Simulation summary

- Hf4InSn intermetallic (P4/mcc, no. 124): SevenNet-0 (machine-learned potential) enthalpy of formation -0.1 eV/atom
- LaZnIn intermetallic (P63mc, no. 186), point defect Ag_Zn, 1 of 8 replaced: DFT-r2SCAN substitution energy 0.4 eV
- Pb8Se3TeS4 (Pm, no. 6): DFT-r2SCAN enthalpy of formation -0.6 eV/atom
- Nb3WAl2C2 (niobium tungsten aluminum carbide) (P3m1, no. 156), neutral point defect N_i, 32-atom supercell, elemental reference states: DFT-HSE06 (remark: doubtful: it includes the strain energy of another functional's geometry) E_form -1.1 eV
- PtNi2Cu5 intermetallic (I4/mmm, no. 139), (100) face, 3.6 Å thin film: HISS (remark: doubtful: it includes the strain energy of another functional's geometry) surface energy σ 1.1 J/m²
- GaBPSb (Cm): OFR2 DOS within ~0.4 eV of E_F 0.066 states/eV per atom
- TiP4 (titanium phosphide) (C2/c, no. 15): DFT-PBEsol DOS within ~0.4 eV of E_F 0.492 states/eV per atom
- Mn3Fe4 intermetallic (C2/m, no. 12), (100) face, 8.0 Å thin film: DFT-r2SCAN (remark: doubtful) electron work function 4.0 eV
- Zr3AlS (zirconium aluminum sulfide) (Cmcm, no. 63): r2SCAN+SOC DOS within ~0.4 eV of E_F 0.639 states/eV per atom
- Ca3SbBr3 (Pm-3m, no. 221), point defect Si_Sb, 1 of 4 replaced: DFT-r2SCAN (remark: doubtful: the moment doesn't fit the electron count, so bands are partly filled on this k-mesh) total magnetization of the cell 0.778 μB, highest spin magnetic moment among all atomic sites 0.316 μB
- AgMnSe2 (silver manganese selenide) (P-3m1, no. 164), (11-20) face, 3.8 Å thin film: HSE12 magnetic moment 1.0 Bohr magnetons per atom
- Hf2S3 (hafnium sulfide) (R-3, no. 148), neutral point defect Vac_Hf (site 1 of 3), supercell size: 30 atoms: DFT-PBEsol (remark: doubtful: it relaxed to a cell whose proportions differ from the given one's by over 8%) DOS within ~0.4 eV of E_F 0.337 states/eV per atom